## Cu₃Ru₃NbIr (space group P3m1)
PET-OMat-S (machine-learned potential) results
enthalpy of formation: 0.04 eV atom⁻¹

## Pd₉Sn₂Pb (space group P3̄m1)
AM05 results
enthalpy of formation: -0.43 eV atom⁻¹

## BaNb₂O₆ (space group Pbam)
SevenNet-0 (machine-learned potential) results
enthalpy of formation: -2.80 eV atom⁻¹

## Fr₂KI₃ (space group P3̄m1)
TPSS results
remark: doubtful: it includes the strain energy of another functional's geometry
enthalpy of formation: -1.61 eV atom⁻¹

## GaAl2N3 (space group I-4m2)
SevenNet-l3i5 (machine-learned potential) results
enthalpy of formation: -1.13 eV atom⁻¹

## Y2BiTe (space group R-3m)
LDA results
remark: doubtful: it includes the strain energy of another functional's geometry
enthalpy of formation: -1.19 eV atom⁻¹

## Rb₂AgCoCl₆ (space group P3̄m1)
GGA-PBEsol results
enthalpy of formation: -1.19 eV atom⁻¹

## Ir₅Rh₃ (space group P4/mmm)
PET-MAD-S 1.6 (machine-learned potential) results
enthalpy of formation: -0.01 eV atom⁻¹

## Cu3GeO4 (space group Pmn21)
GGA-PBEsol results
enthalpy of formation: -0.83 eV atom⁻¹

## In₂ZrF₆ (space group P3̄m1)
OFR2 results
remark: doubtful: it includes the strain energy of another functional's geometry
enthalpy of formation: -2.78 eV atom⁻¹

## Nb₂W₅ (space group R3̄m)
HSE results
remark: doubtful: it includes the strain energy of another functional's geometry
enthalpy of formation: -0.06 eV atom⁻¹

## Pt₂In₃ (space group P3̄m1)
GGA-PBEsol results
enthalpy of formation: -0.49 eV atom⁻¹

## KRbCoF₆ (space group F4̄3m)
rSCAN results
remark: doubtful: it includes the strain energy of another functional's geometry
enthalpy of formation: -2.47 eV atom⁻¹

## Al₂CS (space group I4̄2d)
rMS-RPBEl results
remark: doubtful: it includes the strain energy of another functional's geometry
enthalpy of formation: -0.58 eV atom⁻¹

## Y₄Co₃NiSn₂ (space group Cm)
HSE results
remark: doubtful: it includes the strain energy of another functional's geometry
enthalpy of formation: -0.54 eV atom⁻¹

## CsPbI2Br (space group Cmc21)
rSCAN results
remark: doubtful: it includes the strain energy of another functional's geometry
enthalpy of formation: -1.39 eV atom⁻¹

## Al3InGa6P10 (space group P1)
r2SCAN+D3(BJ) results
remark: doubtful: it includes the strain energy of another functional's geometry
enthalpy of formation: -0.55 eV atom⁻¹

## Ta₃W₃C₂N₄ (space group P3m1)
r²SCAN results
enthalpy of formation: -0.77 eV atom⁻¹

## Hf₃Pt₂Se₁₀ (space group C2/m)
rev-vdW-DF2 results
enthalpy of formation: -0.93 eV atom⁻¹

## Ca₃PtGa₃Sn₂ (space group P6̄2m)
HSE results
remark: doubtful: it includes the strain energy of another functional's geometry
enthalpy of formation: -0.67 eV atom⁻¹

## Hf₄TiW (space group Amm2)
r2SCAN+SOC results
enthalpy of formation: 0.12 eV atom⁻¹

## InRhF6 (space group C2/m)
SCAN results
remark: doubtful: it includes the strain energy of another functional's geometry
enthalpy of formation: -2.25 eV atom⁻¹

## cubic CdO2 (space group Pa-3)
WC results
enthalpy of formation: -0.66 eV atom⁻¹

## Li₂SrAsH (space group Cmcm)
r2SCAN+SOC results
remark: doubtful: it includes the strain energy of another functional's geometry
enthalpy of formation: -0.89 eV atom⁻¹